Q: What does r2SCAN give for AlGa4N2As3 (space group Cm)?
A: The a-axis length is 6.407 Å, the unit-cell edge length b is 3.692 Å, the cell parameter along the c axis is 15.32 Å, the volumetric mass density is 5.171 g/cm^3, the mean nearest-neighbour distance is 2.146 Å and the average bond length from As to its 4 closest atoms is 2.374 Å.